* C10H10Br4I2N2O2U (space group P-1): r2SCAN+rVV10 number of electrons in occupied 5p states per I atom 4.8, I 5p-band center vs. VBM (occupied states) -1.20 eV, number of electrons in occupied 4p states per Br atom 5.4, Br 4p-band center vs. VBM (occupied states) -0.84 eV
* Y2KI7 (space group Cmmm, orthorhombic): r2SCAN+rVV10 number of electrons in occupied 3p states per K atom 6.0, K 3p-band center vs. VBM (occupied states) -14.13 eV, number of electrons in occupied 4d states per Y atom 1.8, number of electrons in occupied 5p states per I atom 5.4, I 5p-band center vs. VBM (occupied states) -1.93 eV
* SnGa6Zn (space group P4/mmm, tetragonal): DFT (r2SCAN) number of electrons in occupied 5s states per Sn atom 1.5, tin 5s band centre (filled states only, Fermi level at zero) -6.47 eV, number of electrons in occupied 5p states per Sn atom 2.2, tin 5p band centre (filled states only, Fermi level at zero) -3.93 eV
* CoFeLaC2 (space group I-4m2, tetragonal): DFT (r2SCAN) number of electrons in occupied 5d states per La atom 2.0, number of electrons in occupied 4f states per La atom 0.2, lanthanum 4f band centre (filled states only, Fermi level at zero) -1.96 eV, number of electrons in occupied 3d states per Fe atom 6.8, iron 3d band centre (filled states only, Fermi level at zero) -2.48 eV, number of electrons in occupied 3d states per Co atom 7.7
* ZnPd2 (space group P-3m1, trigonal): DFT (r2SCAN) number of electrons in occupied 4d states per Pd atom 9.5, palladium 4d band centre (filled states only, Fermi level at zero) -2.72 eV, number of electrons in occupied 3d states per Zn atom 10, zinc 3d band centre (filled states only, Fermi level at zero) -7.13 eV
* RbKTcF6 (space group P-31c): DFT (r2SCAN) number of electrons in occupied 2p states per F atom 5.6, F 2p-band center vs. VBM (occupied states) -3.98 eV
* Pd3La2Ge (space group Fmmm, orthorhombic): DFT (r2SCAN) number of electrons in occupied 4s states per Ge atom 1.4, germanium 4s band centre (filled states only, Fermi level at zero) -8.64 eV, number of electrons in occupied 4p states per Ge atom 2.8, germanium 4p band centre (filled states only, Fermi level at zero) -2.48 eV
* UBr4F (space group I4/m): r2SCAN+rVV10 number of electrons in occupied 2p states per F atom 5.3, F 2p-band center vs. VBM (occupied states) -5.59 eV
* AgMgSc2 (space group P4/mmm, tetragonal): DFT (r2SCAN) number of electrons in occupied 3d states per Sc atom 2.0, scandium 3d band centre (filled states only, Fermi level at zero) -1.26 eV, number of electrons in occupied 4d states per Ag atom 9.7, silver 4d band centre (filled states only, Fermi level at zero) -5.13 eV
* CoMnYB2 (space group I-4m2, tetragonal): DFT (r2SCAN) number of electrons in occupied 2p states per B atom 2.6, boron 2p band centre (filled states only, Fermi level at zero) -3.02 eV
* PbAsO2Cl (space group P212121): DFT (r2SCAN) number of electrons in occupied 6s states per Pb atom 1.9, Pb 6s-band center vs. VBM (occupied states) -5.47 eV, number of electrons in occupied 6p states per Pb atom 1.0, Pb 6p-band center vs. VBM (occupied states) -2.67 eV, number of electrons in occupied 4s states per As atom 1.4, As 4s-band center vs. VBM (occupied states) -6.94 eV
* GaNi6Sb (space group P4/mmm, tetragonal): DFT (r2SCAN) number of electrons in occupied 3d states per Ni atom 8.9, nickel 3d band centre (filled states only, Fermi level at zero) -1.93 eV, number of electrons in occupied 4s states per Ga atom 1.3, gallium 4s band centre (filled states only, Fermi level at zero) -7.47 eV, number of electrons in occupied 4p states per Ga atom 2.5, gallium 4p band centre (filled states only, Fermi level at zero) -4.31 eV